DFT results

| compound | case | method | remark | isotopic shift Δν in the harmonic approximation (³⁰Si relative to ²⁸Si at the Si atom of the defect) [cm^-1] |
|---|---|---|---|---|
| ZnO | complex formed by N replacing O and Si replacing Zn, charge +1, Cs symmetry, local vibrational mode: the 2nd highest of 10 | DFT (r2SCAN) | its lab check passed, but had no case like this | -11.0 |